Compound	Symmetry	System	Functional	Remark	(+1/0) charge transition level above the VBM at +2% biaxial strain in the (001) plane [eV]
alpha-Al$_2$O$_3$	R$\bar{3}$c	complex formed by a carbon atom occupying an oxygen lattice site and a carbon atom occupying an oxygen lattice site, lowest-energy structure taken separately for each charge	HSE	the supercell may bias an open shell's anisotropy; it may have changed its form; not checked against measurements	3.932
α-quartz SiO$_2$	-	complex formed by a sodium interstitial defect and a gallium atom occupying a silicon lattice site, lowest-energy structure taken separately for each charge	HSE	the supercell may bias an open shell's anisotropy; it may have changed its form; not checked against measurements	0.426